Simulation summary

Calculations on calcium-ferrite-type CaGa$_2$O$_4$ with r²SCAN's harmonic phonons yield a band-gap ZPR (fixed lattice, r2SCAN phonons) of -507 meV and an electron–phonon band gap shift at 300 K from r2SCAN phonons, excluding thermal expansion of -590 meV.
Calculations on the (10-2) surface of Na6(BO4)(BO3) (P21) with r2SCAN yield an ionization potential of 4.03 eV.
With r2SCAN, we obtain for trigonal Zr$_9$O$_2$N$_4$ (10$\bar{1}$3) (P$\bar{3}$c1, No. 165) a work function φ of 2.80 eV.
Calculations on BaHg3ZnTe5 (P213) with r2SCAN yield a density of 6.81 g/cm3, a formation energy ΔE$_{cp}$ relative to the most competing phases of 42 meV atom⁻¹ and a crystal binding energy relative to isolated atoms of 2.24 eV per atom.
With r2SCAN, we obtain for RbKPdTeO5 (P21/m) a density of 5.38 g/cm3, a formation energy ΔE$_{cp}$ relative to the most competing phases of -3 meV atom⁻¹ and a crystal binding energy relative to isolated atoms of 3.80 eV per atom.
With HSE06, we obtain for BaLa2CdSe5 (I4/mcm) a theoretical minimum direct energy gap of 1.40 eV and a theoretical band gap in the presence of spin-orbit coupling of 1.40 eV.
With r2SCAN, we obtain for the (051) surface of Ta3Co3GaSb2 (Imm2) (no spin) a surface energy σ of 1.77 J/m².
With r2SCAN, we obtain for rhombohedral In$_2$Zr$_3$N$_2$ (R$\bar{3}$m, No. 166) a formation enthalpy of -1.19 eV per atom.
Calculations on triclinic PbVO$_4$H (P$\bar{1}$, No. 2) with r²SCAN+rVV10 yield a magnetization M of 0.00 μ_B/atom.
With HSE06+D3, we obtain for rhombohedral Ti$_{13}$P$_2$S$_{27}$ (R3, No. 146) an atomic volume of 19.6 Å3/atom.
Calculations on triclinic InCd$_3$Mg$_8$Te$_{12}$ (100) (P1, No. 1) with r2SCAN yield a surface energy σ of 0.31 J/m².
With r2SCAN, we obtain for orthorhombic Nb$_{12}$Ba$_4$O$_{19}$ (Pmmm, No. 47) an atomic volume of 13.4 Å3/atom.